With PBEsol, we obtain for the band of the Si-H stretch of SiH bonded to three Si (one mode per cell) at the reacting site before the step Si-H* + HfCl4 → Si-HfCl3* + HCl on Si(110):H with one H on every atop site (1.3 nm² cell) (remark: not checked against measurements) an infrared intensity (per cell, field normal to the surface) of 7.8 km/mol.

Calculations on the band of the twist of NH2 bonded to two Si (mixed with the Mo-N stretch of N bonded to Mo and Si; one mode per cell) at the reacting site before the step N-MoCl4* + NH3 → N-MoCl3(NH2)* + HCl (earlier: MoCl5 binds at N-H and loses Cl as HCl; one surface proton had also moved) on β-Si3N4(0001) with 6.0 NH2/nm² and 6.0 NH/nm² (1.5 nm² cell) with rev-vdW-DF2 (remark: not checked against measurements) yield an infrared intensity (per cell, field normal to the surface) of 32 km/mol.

Calculations on the band of the bend of OH bonded to Si (one mode per cell) at the reacting site after the step O-HfCl3* + H2S → O-HfCl2(SH)* + HCl (earlier: HfCl4 binds at O-H and loses Cl as HCl) on α-cristobalite SiO2(101) with 4.9 single silanols per nm² (1.6 nm² cell) with PBEsol (remark: not checked against measurements; the product may have lower forms; rough, from few k-points) yield an infrared intensity (per cell, summed over both in-plane directions) of 120 km/mol.

With rev-vdW-DF2, we obtain for the band of the bend of OH bonded to two Hf (the lower in wavenumber of 2 such; 2 modes per cell) at the reacting site before the step O-H* + WF6 → O-WF5* + HF on hydroxylated (-111) face of monoclinic-phase HfO2 with singly coordinated OH at 2.3 nm⁻² and bridging OH at 2.3 nm⁻² (1.3 nm² cell) (remark: not checked against measurements) an infrared intensity (per cell, field normal to the surface) of 49 km/mol.

With PBEsol, we obtain for the band of the bend of GeH bonded to two Ge (the higher in wavenumber of 2 such; one mode per cell) at the reacting site after the step H* + H* → H2(g) (with both atoms from the first of two neighbouring top atoms that aren't dimerised (GeH-H and GeH-H); each site atom also has an outer H) on H-passivated Ge(001)-2×1 (2.6 nm² cell) (remark: not checked against measurements; the product may have lower forms) an infrared intensity (per cell, field normal to the surface) of 0.1 km/mol.

With HSE06-D3(BJ), we obtain for the band of the O-H stretch of OH bonded to two Al (the higher in wavenumber of 2 such; 3 modes per cell) at the reacting site before the step O-H* + SiMe3Cl → O-SiMe3* + HCl on hydroxyl-terminated α-Al2O3(0001) (15.3 μ-OH/nm²) (1.4 nm² cell) (remark: not checked against measurements) an infrared intensity (per cell, field normal to the surface) of 52 km/mol.